Simulation summary

r²SCAN + T-matrix and Boltzmann transport gives Nb incorporated on the In sublattice in indium gallium zinc oxide (ZnInGaO₄) [R3m, #160] (modeled as ordered, q = +2 defects at 1E20/cm³, no phonon scattering by electrons or holes) (remark: this method missed its lab check on dopants that give free carriers; the defect's scattering is probably a little low; the change in the bonds probably reaches beyond the atoms calculated; the real, disordered material conducts heat much less well) a mean phonon-defect scattering rate (1 THz) of 0.37 ns⁻¹ and a mean phonon-defect scattering rate (1.5 THz) of 2.6 ns⁻¹.
harmonic transition-state theory on optB88-vdW//rev-vdW-DF2 predicts that dissociation of adsorbed C₂H₄ into 2 adsorbed CH₂ on Rh(100) (remark: the same calculation in rev-vdW-DF2 missed its lab check on barriers) has a log10 of the forward rate constant in s⁻¹ (200 °C) of 0.2, a log10 of the forward rate constant in s⁻¹ (300 °C) of 2.4, a log10 of the forward rate constant in s⁻¹ (400 °C) of 3.9, a log10 of the backward rate constant in s⁻¹ (300 °C, per site at unit coverages) of 4.5 and a log10 of the reaction probability per collision from the gas (300 °C) of -1.8.
r²SCAN+rVV10 gives a short-circuited Pt(111)/Hf₀.₅Zr₀.₅O₂(111)/Pt(111) capacitor with the film in the ferroelectric Pca2_1 phase (6 cation planes thick, ordered alloy, fcc Pt strained to fit the film, abrupt single-domain model, polarization counted from cubic fluorite, with 1 O removed for each outermost cation at its top interface, polarized toward the top interface) (remark: not checked against measurements; the film became polar in the plane at an interface) a mean out-of-plane polar cation-anion offset in the bulk of 0.17 Å.
rev-vdW-DF2 predicts that the band of the antisymmetric C-H stretch of CH3 bonded to N (the lower in wavenumber of 2 such; 4 modes per cell) at the reacting site after the step Ti(NMe2)4 → Ti(NMe2)3* + NMe2* on O/Ru(0001) at θ = 1/4 ML, hcp hollow sites, (2×2) (supercell cross-section 1.0 nm²) (remark: not checked against measurements; the product may have lower forms) has an infrared intensity (per cell, field normal to the surface) of 10 km/mol.
r²SCAN on HSE06 geometries predicts that La on Hf's site next to interstitial H in HfZrO4 [Pc] (polar orthorhombic phase, Hf and Zr in alternate (001) planes, charge +1, spin 1/2, about C1 symmetry, nucleus: La with 8 O at 2.30 to 2.94 Å and 1 H at 2.92 Å, part of the defect, 2.31 Å from the atom with the most spin) (remark: a lower, rearranged state exists) has a net spin on the atom (in its Voronoi cell) of 0.033 electrons.
r²SCAN on HSE06 geometries predicts that a F–F defect pair (F_O–F_O) in rutile titanium dioxide (charge +1, spin 1/2, about C1 symmetry, nucleus: Ti with 6 O at 1.86 to 2.03 Å, 2.87 Å from the atom with the most spin) (remark: hardly checked against measurements for such a metal; this charge is never the stable one; the orbital term is left out, and may be large; in a test radical the isotropic part was over 25% off the all-electron value) has an axial ⁴⁷Ti hyperfine coupling b (A∥ = a + 2b) of -1.57 MHz.
harmonic transition-state theory on rev-vdW-DF2 gives the reaction Ru(cyclo[CH2CHCHCHCHCH])(CO)3* → Ru(CO)3* + cyclo[CH2CHCHCHCHCH]* on Al/Ru-terminated RuAl(110) (remark: this method missed its lab check on barriers; a ligand is bound by another atom than usual; an earlier saddle may be higher) a log10 of the forward rate constant in s⁻¹ (200 °C) of 10.5, a log10 of the forward rate constant in s⁻¹ (300 °C) of 11.1 and a log10 of the forward rate constant in s⁻¹ (400 °C) of 11.5.
hybrid DFT (HSE06) gives Au incorporated on the Ga sublattice in α-gallium nitride (charge +1, spin 3/2, about C3v symmetry, nucleus: Au with 4 N at 2.12 Å, part of the defect and with the most spin) a net spin on the atom (in its Voronoi cell) of 0.798 electrons, a net s spin on the atom (in its PAW sphere) of -0.046 electrons, a net p spin on the atom (in its PAW sphere) of 0.151 electrons and a net d spin on the atom (in its PAW sphere) of 0.642 electrons.
rev-vdW-DF2 gives the decomposition of SiH₃Cl* to SiH₂Cl* + H* over Ni/Si-terminated NiSi(111) in the presence of coadsorbed CO (8.6 nm⁻²) (cell cross-section 1.16 nm^2) (remark: not checked against measurements; the surface itself rearranges; the layer rearranges into a higher form than its reference, and a lower one may exist) a reaction energy (each species adsorbed separately) of -0.31 eV.
DFT (r2SCAN) gives an In atom (bonded to 5 O; to 6 O without the defect; 2.57 Å from the defect) at an O vacancy (charge 0; the missing O was bonded to 4 In; nearest metals In at 1.5 Å, In at 1.9 Å, In at 2.4 Å, In at 2.6 Å and In at 3.7 Å) in amorphous In-Ga-Zn-O (In:Ga:Zn = 10:1:1) (remark: such values missed their lab check, which had only other elements; a learned potential made the glass; includes a lasting rearrangement of the glass) a quadrupole coupling C_Q of ¹¹⁵In of -300 MHz and a field-gradient asymmetry η of 0.63.
rev-vdW-DF2 gives the reaction CH3OH* → CH3O* + H* on Mo(110) precovered with 2.3 acac per nm² (1.75 nm² cell, acac: acetylacetonate) (remark: this method missed its lab check on clean surfaces' barriers; the layer has a lower arrangement that the search missed; the barrier may be too high, as the path starts above the reactants' lowest state; the clean surface's cell may differ in width) an energy of the transition state less that on the clean surface, both relative to the gas of 0.29 eV.
r²SCAN ΔSCF on r²SCAN+rVV10 geometries predicts that an O atom (bonded to C, and to Zr of the surface; O-C 1.19 Å, O-surface Zr 2.37 Å) of intact adsorbed CoCp(CO)2 on bare, unpassivated (1̄11) surface of the monoclinic polymorph of ZrO₂ (θ = 0.75 nm⁻²) (remark: its lab check passed, but had no case like this; less sure, as electrons probably drifted into a level that the hole pulls down) has a core-level O 1s binding energy (from the vacuum level of the adsorbate-free surface, calibrated to one measured line) of 538.02 eV, a core-level O 1s binding-energy shift (relative to the substrate's own line) of 2.87 eV and a final-state (screening) part of the O 1s shift (relative to the substrate's own line) of 0.70 eV.